Mn2Ga2Si [P-3m1], (0001) surface, 10.0 Å film
functional: DFT (PBEsol)
surface energy: 1.77 J/m²

MnO₄W [#2]
functional: PBEsol+DMFT
largest lasting moment of a d shell in the paramagnet: 4.701 μB
largest instantaneous moment of a d shell: 4.734 μB

Cu₂MgSc [#225]
functional: WC
density of states within about 0.4 eV of the Fermi level: 0.643 states/eV per atom

Cu₃Pt [#139], Au-for-Cu substitution (Au_Cu) (site 2 of 2), 1 in 24
functional: HSE12s
density of states within about 0.4 eV of the Fermi level: 0.230 states/eV per atom

InMn₂O₆Sc [#146]
functional: HSE06 hybrid DFT
remark: doubtful
theoretical widest gap near the Fermi level: 1.125 eV

Ta2Nb2W7Mo [P3m1], neutral W vacancy (next to 4 Ta and 4 W), 36-atom cell
functional: r2SCAN meta-GGA
mean outward shift of the defect site's first shell of neighbours: -0.036 Å
largest shift of a host atom: 0.113 Å

Fe₅PdPt₄ [#123], (110) surface plane, 3.8 Å film
functional: DFT (PBEsol)
density of states within about 0.2 eV of the Fermi level: 0.968 states/eV per atom
largest spin moment on one atom: 3.127 μB

CeLi₃Sb₂ [#164], (101̄0) surface plane, 7.9 Å film
functional: r2SCAN meta-GGA
electron affinity: 3.21 eV